Calculated properties

1. CaC8O4F4·4H2O (P21/m): r2SCAN+rVV10 average partial charge on calcium by Bader partitioning 1.68 e, average partial charge on hydrogen by Bader partitioning 0.63 e, average partial charge on carbon by Bader partitioning 0.76 e, average partial charge on oxygen by Bader partitioning -1.27 e, average partial charge on fluorine by Bader partitioning -0.67 e
2. TlAgInCl6 (C2): r2SCAN+rVV10 average partial charge on thallium by Bader partitioning 0.81 e, average partial charge on silver by Bader partitioning 0.85 e, average partial charge on indium by Bader partitioning 1.74 e, average partial charge on chlorine by Bader partitioning -0.57 e
3. orthorhombic La₆N₄Te (Cmcm): DFT-r2SCAN average partial charge on lanthanum by Bader partitioning 1.46 e, average partial charge on nitrogen by Bader partitioning -1.83 e, average partial charge on tellurium by Bader partitioning -1.41 e
4. Gd8Sn3O8 (C2/m): DFT-r2SCAN average partial charge on gadolinium by Bader partitioning 1.94 e, average partial charge on tin by Bader partitioning -1.43 e, average partial charge on oxygen by Bader partitioning -1.40 e
5. monoclinic Hf₂Pd₂Zn₃ (C2/m): DFT-r2SCAN average partial charge on hafnium by Bader partitioning 1.62 e, average partial charge on palladium by Bader partitioning -1.37 e, average partial charge on zinc by Bader partitioning -0.16 e
6. orthorhombic Cu₂Au₃Al₂ (Immm): DFT-r2SCAN average partial charge on copper by Bader partitioning -0.11 e, average partial charge on gold by Bader partitioning -1.01 e, average partial charge on aluminum by Bader partitioning 1.63 e
7. tetragonal CsAgCl₂: r2SCAN+rVV10 average partial charge on cesium by Bader partitioning 0.86 e, average partial charge on silver by Bader partitioning 0.55 e, average partial charge on chlorine by Bader partitioning -0.71 e
8. cubic La₆Sn₂CN (Fm-3m): DFT-r2SCAN average partial charge on lanthanum by Bader partitioning 1.32 e, average partial charge on tin by Bader partitioning -2.02 e, average partial charge on carbon by Bader partitioning -2.05 e, average partial charge on nitrogen by Bader partitioning -1.85 e
9. monoclinic Na₂Cd₂PoO₆ (C2/m): DFT-r2SCAN average partial charge on sodium by Bader partitioning 0.88 e, average partial charge on cadmium by Bader partitioning 1.27 e, average partial charge on polonium by Bader partitioning 2.91 e, average partial charge on oxygen by Bader partitioning -1.20 e
10. orthorhombic HfZrP (Pnma): DFT-r2SCAN average partial charge on hafnium by Bader partitioning 0.78 e, average partial charge on zirconium by Bader partitioning 1.18 e, average partial charge on phosphorus by Bader partitioning -1.95 e
11. orthorhombic Ba₃Pd₂Ga₉ (Immm): DFT-r2SCAN average partial charge on barium by Bader partitioning 1.19 e, average partial charge on palladium by Bader partitioning -0.79 e, average partial charge on gallium by Bader partitioning -0.22 e
12. K3Na3MnBr8 (R-3m): r2SCAN+U+rVV10 average partial charge on potassium by Bader partitioning 0.83 e, average partial charge on sodium by Bader partitioning 0.88 e, average partial charge on manganese by Bader partitioning 1.37 e, average partial charge on bromine by Bader partitioning -0.81 e
13. orthorhombic Mg₅NbRh₆ (Cmmm): DFT-r2SCAN average partial charge on magnesium by Bader partitioning 1.59 e, average partial charge on niobium by Bader partitioning 1.36 e, average partial charge on rhodium by Bader partitioning -1.55 e
14. orthorhombic La₄Te₃S (Cmmm): r2SCAN+rVV10 average partial charge on lanthanum by Bader partitioning 1.49 e, average partial charge on tellurium by Bader partitioning -1.43 e, average partial charge on sulfur by Bader partitioning -1.67 e
15. tetragonal CaCrF₄ (I4/mcm): r2SCAN+U average partial charge on calcium by Bader partitioning 1.70 e, average partial charge on chromium by Bader partitioning 1.58 e, average partial charge on fluorine by Bader partitioning -0.82 e
16. tetragonal Co₅ZnGa₄ (P4/mmm): DFT-r2SCAN average partial charge on cobalt by Bader partitioning -0.29 e, average partial charge on zinc by Bader partitioning 0.18 e, average partial charge on gallium by Bader partitioning 0.31 e
17. rhombohedral HfCu₄Be (R3m): DFT-r2SCAN average partial charge on hafnium by Bader partitioning 1.64 e, average partial charge on copper by Bader partitioning -0.72 e, average partial charge on beryllium by Bader partitioning 1.26 e
18. tetragonal CsZrF₅ (P4/mmm): DFT-r2SCAN average partial charge on cesium by Bader partitioning 0.95 e, average partial charge on zirconium by Bader partitioning 2.88 e, average partial charge on fluorine by Bader partitioning -0.77 e
19. orthorhombic CsSmSiS₄ (P2₁2₁2₁): r2SCAN+rVV10 average partial charge on cesium by Bader partitioning 0.84 e, average partial charge on samarium by Bader partitioning 1.98 e, average partial charge on silicon by Bader partitioning 2.71 e, average partial charge on sulfur by Bader partitioning -1.38 e
20. orthorhombic Nd₃Ni₂Sn₇ (Cmmm): DFT-r2SCAN average partial charge on neodymium by Bader partitioning 1.42 e, average partial charge on nickel by Bader partitioning -0.59 e, average partial charge on tin by Bader partitioning -0.44 e
21. monoclinic AgNiS₄ (P2/c): DFT-r2SCAN average partial charge on silver by Bader partitioning 0.52 e, average partial charge on nickel by Bader partitioning 0.62 e, average partial charge on sulfur by Bader partitioning -0.28 e
22. monoclinic MgMn₅Se₆ (C2/m): DFT-r2SCAN average partial charge on magnesium by Bader partitioning 1.68 e, average partial charge on manganese by Bader partitioning 1.20 e, average partial charge on selenium by Bader partitioning -1.28 e
23. trigonal CsUTaS₆ (P312): r2SCAN+rVV10 average partial charge on cesium by Bader partitioning 0.87 e, average partial charge on uranium by Bader partitioning 2.18 e, average partial charge on tantalum by Bader partitioning 2.23 e, average partial charge on sulfur by Bader partitioning -0.88 e
24. orthorhombic TlAgThSe₃ (Cmcm): r2SCAN+rVV10 average partial charge on thallium by Bader partitioning 0.61 e, average partial charge on silver by Bader partitioning 0.15 e, average partial charge on thorium by Bader partitioning 2.21 e, average partial charge on selenium by Bader partitioning -0.99 e
25. PtIrTe3 (R-3m): r2SCAN+rVV10 average partial charge on platinum by Bader partitioning -0.38 e, average partial charge on iridium by Bader partitioning -0.42 e, average partial charge on tellurium by Bader partitioning 0.27 e
26. ScMgZr2 (Pmm2): DFT-r2SCAN average partial charge on scandium by Bader partitioning 1.00 e, average partial charge on magnesium by Bader partitioning 0.87 e, average partial charge on zirconium by Bader partitioning -0.93 e
27. Cu3Ag (P4/nmm): DFT-r2SCAN average partial charge on copper by Bader partitioning 0.02 e, average partial charge on silver by Bader partitioning -0.05 e
28. tetragonal RhPd₄In₅ (P4/mmm): DFT-r2SCAN average partial charge on rhodium by Bader partitioning -0.70 e, average partial charge on palladium by Bader partitioning -0.62 e, average partial charge on indium by Bader partitioning 0.63 e
29. monoclinic Hf₃Ni₇As₄ (C2/m): DFT-r2SCAN average partial charge on hafnium by Bader partitioning 1.73 e, average partial charge on nickel by Bader partitioning -0.24 e, average partial charge on arsenic by Bader partitioning -0.88 e
30. rhombohedral KNa₂InF₆ (R3): DFT-r2SCAN average partial charge on potassium by Bader partitioning 0.90 e, average partial charge on sodium by Bader partitioning 0.91 e, average partial charge on indium by Bader partitioning 2.17 e, average partial charge on fluorine by Bader partitioning -0.81 e
31. rhombohedral Li₂SnBr₆ (R-3): r2SCAN+rVV10 average partial charge on lithium by Bader partitioning 0.91 e, average partial charge on tin by Bader partitioning 1.79 e, average partial charge on bromine by Bader partitioning -0.60 e
32. tetragonal TaV₂PtN (P4/mmm): DFT-r2SCAN average partial charge on tantalum by Bader partitioning 1.59 e, average partial charge on vanadium by Bader partitioning 1.19 e, average partial charge on platinum by Bader partitioning -2.05 e, average partial charge on nitrogen by Bader partitioning -1.91 e